First-principles data

amorphous Ga-Zn oxide (Ga:Zn = 1:5), Zn atom (bonded to 4 O; 3.96 Å from the defect) at an O vacancy holding two H (charge 0; as two H on metals; the missing O was bonded to 4 Zn; nearest metals Zn at 1.6 Å, Zn at 2.1 Å, Zn at 2.1 Å, Zn at 2.7 Å and Zn at 3.5 Å) / HSE06 on r2SCAN geometries (remark: such values missed their lab check; a learned potential made the glass; includes a lasting rearrangement of the glass) / quadrupole coupling C_Q of ⁶⁷Zn: 24.5 MHz
amorphous Ga-Zn mixed oxide with a molar Ga-to-Zn ratio of 1:1, Zn atom (bonded to 5 O at 1.94 to 2.16 Å), non-defective cell, melt-quench realization 8 / LAK on r2SCAN geometries (remark: such values missed their lab check; a learned potential made the glass) / quadrupole coupling C_Q of ⁶⁷Zn: 19.9 MHz
amorphous In-Zn mixed oxide with a molar In-to-Zn ratio of 1:2, Zn atom (bonded to 4 O; 3.42 Å from the defect) (the higher in coupling of 2 such) at an O vacancy holding one H (charge -1; as H on metal; the missing O was bonded to 4 Zn; nearest metals Zn at 1.8 Å, Zn at 1.8 Å, Zn at 2.0 Å, Zn at 2.1 Å and Zn at 2.9 Å) / r2SCAN meta-GGA (remark: such values missed their lab check; a learned potential made the glass; it may ionize in a larger cell; metals trap two of the electrons, and in HSE06 such forms are almost never as stable as charge +1) / quadrupole coupling C_Q of ⁶⁷Zn: 18.7 MHz / field-gradient asymmetry η: 0.67
amorphous Ga-Zn oxide (Ga:Zn = 1:2), Zn atom (bonded to 4 O; 3.24 Å from the defect) at an O vacancy holding two H (charge 0; as two H on metals; the missing O was bonded to 1 Ga and 3 Zn; nearest metals Ga at 1.8 Å, Zn at 2.1 Å, Zn at 2.2 Å, Zn at 3.1 Å and Zn at 3.2 Å) / HSE06 on r2SCAN geometries (remark: such values missed their lab check; a learned potential made the glass; includes a lasting rearrangement of the glass) / quadrupole coupling C_Q of ⁶⁷Zn: 38.2 MHz